First-principles data

HSE06 on r2SCAN+rVV10 geometries run on polar orthorhombic (Pca21) Hf0.5Zr0.5O2 with Ge on 6.25% of the cation sites, (111) film at +1% biaxial strain, one quasi-random Hf15Zr15Ge2O64 cell, uniform polarization reversal with oxygen crossing the cation planes, through Pbcm finished: computed band gap (at the transition state) = 5.2 eV
RPBE//r2SCAN+rVV10 run on HBr-modified α-Al2O3(0001) (7.3 molecules/nm² adsorbed on the bare surface), removal of one surface atom as AlBr3(g), 1.37 nm² slab cell (remark: not checked against measurements; a rebuilt layer, which a real surface needn't reach; an upper bound) finished: removal energy (at the easiest site found, with any ligands taken from the surface) = -0.18 eV
PBEsol ΔSCF on r2SCAN+rVV10 geometries run on Ir(111) with a quarter monolayer of O adsorbed at fcc hollows in a (2×2) pattern, C atom (bonded to 3 H and Al; one of 2 alike) of intact adsorbed AlMe2(OiPr), θ = 0.98 nm⁻² (remark: not checked against measurements; at best metastable, as a reacted form is lower) finished: core-level C 1s binding-energy shift (relative to C bonded to 3 H and Al in gaseous AlMe2(OiPr), after adding the adsorbate-free surface's work function) = -1.51 eV
optB88-vdW//r2SCAN+rVV10 run on clean molybdenum (110) surface, reaction Mo(MeCp)(CO)2(NO) → O* + C8H7MoNO2* (Mo(MeCp)(CO)2(NO) = dicarbonyl(methylcyclopentadienyl)(nitrosyl)molybdenum) at a full inhibitor layer of acetic acid (bound by AcOH → C2H3O* + O* + ½ H2; 3.9 per nm²), less one molecule per cell,, in-plane cell area 1.54 nm² (remark: not checked against measurements; an unconfirmed saddle) finished: transition-state energy (relative to the separated reactants) = -3.60 eV, shift of the transition-state energy by the inhibitor (inhibited less uninhibited surface, each at its best site) = 2.38 eV
r²SCAN run on diamond cubic silicon, interstitial Ta atom (Ta_i), in the lowest-lying minimum on its diffusion path (remark: this method missed its lab check) finished: relaxation volume (charge 0) = 6.3 Å³
LAK on r2SCAN geometries run on non-crystalline In-Ga oxide of metal composition In:Ga = 1:2, In atom (neighbours O at 2.07, 2.09, 2.10 and 2.14 Å; H at 1.93 Å; nearest metal Ga at 3.22 Å; 1.93 Å from the defect) at an O vacancy holding one H (charge 0; as H on metal; the missing O was bonded to 2 In and 1 Ga; nearest metals In at 1.8 Å, Ga at 1.9 Å, In at 2.4 Å, Ga at 3.2 Å and Ga at 3.3 Å) (remark: not checked against measurements; a learned potential made the glass; it may ionize in a larger cell; the isotropic part lacks core polarization; this form is never the stable one in HSE06) finished: isotropic ¹¹⁵In hyperfine coupling = 974 MHz, principal ¹¹⁵In hyperfine value (smallest in size) = 937 MHz, principal ¹¹⁵In hyperfine value (middle in size) = 940 MHz, principal ¹¹⁵In hyperfine value (largest in size) = 1046 MHz
rev-vdW-DF2 run on surface reaction Ru(PF3)5_ads → Ru(PF3)4_ads + PF3_ads on Ru(0001) with a N precoverage of 3.8 × 10¹⁴ atoms/cm², slab cell with a surface area of 1.59 nm² (remark: this method missed its lab check on clean surfaces' barriers; the barrier may be too high, as the path starts above the reactants' lowest state; further bonds break past the saddle) finished: activation barrier from the adsorbed reactant = 1.11 eV, energy of the transition state relative to the gas-phase reactant = 0.48 eV
r2SCAN+rVV10 run on α-cristobalite SiO2(101) with 4.9 single Si-OH groups per nm², reaction O-H* + HfCp2Cl2 → O-Hf(C5H5)2Cl* + HCl (first ligand exchange), in-plane supercell area 1.63 nm² (remark: this method missed its lab check on barriers) finished: activation barrier (from the adsorbed state) = 0.53 eV, transition-state energy (relative to the separated reactants) = -0.36 eV, reverse barrier (from the adsorbed products) = 0.40 eV, overall barrier (largest rise from any state to a later one, desorption included) = 0.64 eV
a collision-limit estimate on CCSD(T)//PBE0-D3(BJ) run on gas-phase reaction Se(vinyl)2 → Se(vinyl) + vinyl (remark: not checked against measurements) finished: log10 of an upper bound on the high-pressure rate constant in s⁻¹ (200 °C) = -14.2, log10 of an upper bound on the high-pressure rate constant in s⁻¹ (300 °C) = -8.5, log10 of an upper bound on the high-pressure rate constant in s⁻¹ (400 °C) = -4.4
HSE run on h-boron nitride, vacancy on the B sublattice (V_B), at the measured lattice, charge -2, spin 1/2, about Cs symmetry, nucleus: B with 3 N at 1.39 to 1.47 Å, 1.39 Å from the atom with the most spin, mean of 2 alike finished: quadrupole coupling eQVzz/h of ¹¹B = 3.56 MHz, field-gradient asymmetry η = 0.40, net spin on the atom (in its Voronoi cell) = -0.004 electrons, net s spin on the atom (in its PAW sphere) = -0.002 electrons, net p spin on the atom (in its PAW sphere) = -0.008 electrons
r2SCAN+rVV10 run on a shorted capacitor of polar (Pca21) ZrO2 (001) between LaO-ended LaNiO3(001) electrodes, 8 cation planes thick, cubic perovskite LaNiO3 strained to fit the film, abrupt single-domain model, polarization counted from cubic fluorite, at the interface that the polarization points away from (remark: not checked against measurements; the electrode is strained by up to 5.7%; an electrode reconstructed) finished: distance from the film's outermost cations to the electrode's first plane = 2.74 Å, buckling of the electrode's first plane = 0.95 Å, Bader charge of the nearer half of the electrode = 2.29 e/nm², mean Bader charge of the film's outermost O = -1.32 e, greatest height of the film's O beyond its outermost cations = 1.20 Å
ωB97M-V//ωB97X-D3(BJ) run on the gas-phase abstraction Rh(EtCp)(chd) + H → Rh(cyclo[C(CHCH3)CHCHCHCH])(chd) + H2, chd: 1,3-cyclohexadiene (remark: this method missed its lab check on activation energies) finished: activation enthalpy at 298 K (from separated reactants, doublet path) = 17.9 kJ/mol